{"compound": "Ti2Sm2O5S2", "space_group": "I4/mmm, no. 139", "system": "Nb replacing Ti (NbTi)", "method": "r2SCAN with HSE06 band edges", "remark": "further charges may be stable; 4f levels left out", "(+1/0) CTL above the VBM [eV]": 1.97, "(+1/0) CTL below the CBM [eV]": 0.01}
{"compound": "CaGeO3 perovskite", "space_group": "Pnma, no. 62", "system": "antisite Ca on the Ge sublattice (CaGe)", "method": "DD-RSH-CAM", "remark": "further charges may be stable", "(0/−1) CTL above the VBM [eV]": 1.79, "(0/−1) CTL below the CBM [eV]": 3.39}
{"compound": "CdCu2SiSe3S", "space_group": "Cm, no. 8", "system": "In replacing Cd (InCd)", "method": "DD-RSH-CAM", "remark": "further charges may be stable", "(+1/−1) CTL above the VBM [eV]": 1.81, "(+1/−1) CTL below the CBM [eV]": 0.37}
{"compound": "stannite Cu2CdSnS4", "space_group": "I-42m", "system": "F on S's site", "method": "HSE06", "(+1/−1) CTL above the VBM [eV]": 0.93, "(+1/−1) CTL below the CBM [eV]": 0.28}
{"compound": "beta-SiB3", "system": "Al replacing Si (AlSi), Wyck. 8h, x/a = 0, y/b = 0.15, z/c = 0.0", "method": "HSE06", "(+1/0) CTL above the VBM [eV]": 0.26, "(+1/0) CTL below the CBM [eV]": 1.92, "(0/−1) CTL above the VBM [eV]": 1.03, "(0/−1) CTL below the CBM [eV]": 1.15}
{"compound": "zinc-blende Ge0.5Si0.5", "space_group": "F-43m, no. 216", "system": "Gd replacing Si (GdSi)", "method": "DD-RSH-CAM", "remark": "4f levels left out", "(+1/0) CTL above the VBM [eV]": 0.32, "(+1/0) CTL below the CBM [eV]": 0.68, "(0/−1) CTL above the VBM [eV]": 0.41, "(0/−1) CTL below the CBM [eV]": 0.60}
{"compound": "Ag3Sn2Si3P6", "space_group": "I-43m", "system": "Se on P's site", "method": "HSE06", "(+1/−1) CTL above the VBM [eV]": 0.36, "(+1/−1) CTL below the CBM [eV]": 0.15}
{"compound": "tetragonal scheelite VBiO4", "system": "vanadium self-interstitial", "method": "DD-RSH-CAM", "(+5/+4) CTL above the VBM [eV]": 0.97, "(+3/+2) CTL above the VBM [eV]": 1.83, "(+3/+2) CTL below the CBM [eV]": 2.08}
{"compound": "SnGaBaH", "space_group": "P3m1, no. 156", "system": "antisite Ga on the Sn sublattice (GaSn)", "method": "HSE06", "(0/−1) CTL above the VBM [eV]": 0.25, "(0/−1) CTL below the CBM [eV]": 0.57}
{"compound": "GaCdCuS3", "space_group": "Cm, no. 8", "system": "Mg replacing Ga (MgGa)", "method": "HSE06", "(0/−1) CTL above the VBM [eV]": 0.13, "(0/−1) CTL below the CBM [eV]": 1.28}
{"compound": "La3Ba4F17", "space_group": "P1, no. 1", "system": "Ba-site vacancy (VBa), 1a site at (0.04, 0.63, 0.79)", "method": "HSE06", "(0/−1) CTL above the VBM [eV]": 0.64, "(0/−1) CTL below the CBM [eV]": 7.64}
{"compound": "Tl2HfSe3", "space_group": "P21/m", "system": "interstitial Tl", "method": "DD-RSH-CAM", "remark": "further charges may be stable", "(+1/−1) CTL above the VBM [eV]": 0.87, "(+1/−1) CTL below the CBM [eV]": 0.22}